Calculated properties

With PBE, we obtain for SnSi2O6 (C2) (-1.5% uniaxial strain along [100]) a theoretical energy band gap of 3.44 eV.